Within DFT (PBE), ordered W₀.₅Mo₀.₅O₃ (space group Pmm2) (-1.5% axial strain in the [100] direction) is found to have an applied uniaxial stress (σ > 0 for tension) of -5.294 GPa.
scandium indium nitride (Sc₆InN₇) (space group Immm) (-4.5% axial strain in the [010] direction) was studied in DFT (PBE), where its applied uniaxial stress (σ > 0 for tension) equals -17.52 GPa.
Within BLYP+SOC, ordered Ge₀.₆₂₅Sn₀.₃₇₅ (space group P3m1) (-3.6% axial strain in the [0001] direction) is found to have an applied uniaxial stress (σ > 0 for tension) of -3.283 GPa.
Within rev-vdW-DF2, GeGa₄Te₇ (space group P-3m1) ([1-100] axis strained by -3%, remaining dimensions unchanged) is found to have an applied uniaxial stress (σ > 0 for tension) of -2.513 GPa.
Within rev-vdW-DF2, Cu₂WS₂Se₂ (space group P2) (+1.5% axial strain in the [010] direction) (remark: doubtful) is found to have an applied uniaxial stress (σ > 0 for tension) of 1.410 GPa.
titanium aluminum nitride (Ti₃AlN) (space group Pm-3m) ([110] axis strained by +3%, remaining dimensions unchanged) was studied in DFT-LDA, where its applied uniaxial stress (σ > 0 for tension) equals 6.396 GPa.
NbHf3O8 (space group P2/m) (+3% uniaxial strain along [010]) was studied in r2SCAN meta-GGA, where its applied uniaxial stress (σ > 0 for tension) equals 9.952 GPa.
copper zirconium phosphide (Cu₂ZrP₂) (space group P-3m1) ([0001] axis strained by +2.4%, remaining dimensions unchanged) was studied in DFT (PBEsol) (remark: doubtful), where its applied uniaxial stress (σ > 0 for tension) equals 5.818 GPa.
ordered W₀.₂₅Mo₀.₇₅Te₂ (space group Pmm2) ([001] axis strained by +2%, remaining dimensions unchanged) was studied in rev-vdW-DF2, where its applied uniaxial stress (σ > 0 for tension) equals 2.385 GPa.
the Mg-Ag-In compound MgAg₂In (space group Fm-3m) (-4.5% axial strain in the [111] direction) was studied in PBE+D3, where its applied uniaxial stress (σ > 0 for tension) equals -6.400 GPa.
Y3Ni6Si2 (space group Im-3m) (+1.2% uniaxial strain along [111]) was studied in DFT (PBE) (remark: doubtful), where its applied uniaxial stress (σ > 0 for tension) equals 2.284 GPa.
the Mg-Au-Al compound MgAu₂Al (space group P6₃/mmc) (-2% axial strain in the [0001] direction) was studied in DFT (PBE), where its applied uniaxial stress (σ > 0 for tension) equals -3.130 GPa.
Within DFT (PBEsol), the Y-Pd-Pb compound Y₂Pd₂Pb (space group P4/mbm) (+0.5% axial strain in the [001] direction) is found to have an applied uniaxial stress (σ > 0 for tension) of 0.385 GPa.
Within DFT (PBEsol), face-centered cubic Cu (+1.6% axial strain in the [111] direction) (remark: doubtful) is found to have an applied uniaxial stress (σ > 0 for tension) of 3.565 GPa.
Within DFT (PBEsol), ordered Ge₁.₅Si₁.₅N₄ (space group P-6) ([1-100] axis strained by +3%, remaining dimensions unchanged) is found to have an applied uniaxial stress (σ > 0 for tension) of 10.05 GPa.
the Cu-Sn compound Cu₃Sn (space group P6₃/mmc) (-1.5% axial strain in the [1-100] direction) was studied in r2SCAN meta-GGA, where its applied uniaxial stress (σ > 0 for tension) equals -1.093 GPa.
Within DFT (PBE), cadmium copper oxide (CdCuO₂) (space group R3m) ([0001] axis strained by +1%, remaining dimensions unchanged) (remark: doubtful) is found to have an applied uniaxial stress (σ > 0 for tension) of 1.604 GPa.
the Ag-Cu-In compound AgCuIn₄ (space group I422) (+3% axial strain in the [001] direction) was studied in DFT-LDA (remark: doubtful), where its applied uniaxial stress (σ > 0 for tension) equals 0.804 GPa.
Within PBE+D3(BJ), HfF2I2 (space group Cmmm) (+1.6% uniaxial strain along [100]) is found to have an applied uniaxial stress (σ > 0 for tension) of 2.024 GPa.
Within DFT (PBE), ordered Ge₀.₅Si₂.₅N₄ (space group Pm) ([010] axis strained by +2%, remaining dimensions unchanged) is found to have an applied uniaxial stress (σ > 0 for tension) of 9.440 GPa.
Within r2SCAN meta-GGA, Nb4C3Si (space group P63/mmc) (-1% uniaxial strain along [0001]) is found to have an applied uniaxial stress (σ > 0 for tension) of -2.855 GPa.
CuS (space group P42/mmc) (-0.8% uniaxial strain along [100]) was studied in DFT (PBEsol) (remark: doubtful), where its applied uniaxial stress (σ > 0 for tension) equals -0.865 GPa.
ordered Cd₀.₂₅Zn₀.₇₅Se₀.₇₅Te₀.₂₅ (space group Cm) (-2.4% axial strain in the [010] direction) was studied in DFT (PBE), where its applied uniaxial stress (σ > 0 for tension) equals -1.483 GPa.
Within DFT (PBE), CsB2C6 (space group Amm2) (+1.6% uniaxial strain along [010], other dimensions held) is found to have an applied uniaxial stress (σ > 0 for tension) of 5.071 GPa.
ordered Ba₁.₅Sr₀.₅ZrO₄ (space group Amm2) (+3% axial strain in the [001] direction) was studied in r2SCAN meta-GGA, where its applied uniaxial stress (σ > 0 for tension) equals 4.484 GPa.
B20 CoSi (space group P213) (-3% uniaxial strain along [110]) was studied in DFT (PBEsol) (remark: doubtful), where its applied uniaxial stress (σ > 0 for tension) equals -10.75 GPa.
RbCuTiN2 (space group P-4m2) (-0.75% uniaxial strain along [001]) was studied in DFT (PBEsol) (remark: doubtful), where its applied uniaxial stress (σ > 0 for tension) equals -0.890 GPa.
Within DFT (PBEsol), the Zr-Ni-Cu compound ZrNiCu (space group P-62m) (+1.5% axial strain in the [1-100] direction) (remark: doubtful) is found to have an applied uniaxial stress (σ > 0 for tension) of 1.524 GPa.
La4AgHgCu2Sb8 (space group I-42m) (-1% uniaxial strain along [001]) was studied in DFT (PBE), where its applied uniaxial stress (σ > 0 for tension) equals -0.613 GPa.
γ-TiCu (space group P4/nmm) (-1.5% axial strain in the [110] direction) was studied in DFT (PBEsol) (remark: doubtful), where its applied uniaxial stress (σ > 0 for tension) equals -2.737 GPa.
Within DFT (PBEsol), the Ru-Ni-Cu-Al compound Ru₂Ni₂CuAl₅ (space group P2/m) (+1.2% axial strain in the [001] direction) (remark: doubtful) is found to have an applied uniaxial stress (σ > 0 for tension) of 2.378 GPa.
GeSi3O8 (space group Immm) (-1.5% uniaxial strain along [010]) was studied in DFT (PBEsol), where its applied uniaxial stress (σ > 0 for tension) equals -8.416 GPa.